Computed values

When SrY2Te4 (Pnma) is calculated with r2SCAN+rVV10, the 4d orbital population per Y atom (occupied states) is 1.8, the 5s orbital population per Te atom (occupied states) is 1.7, the mean energy of the filled tellurium 5s states measured from the valence band edge is -10.50 eV, the 5p orbital population per Te atom (occupied states) is 4.8 and the mean energy of the filled tellurium 5p states measured from the valence band edge is -2.08 eV.

When CaCm2H8 (Immm) is calculated with r2SCAN shifted to the HSE06 gap, the n_a(589 nm) is 3.28, the n_b(589 nm) is 3.20 and the refractive index along the c axis at 589 nm is 2.90.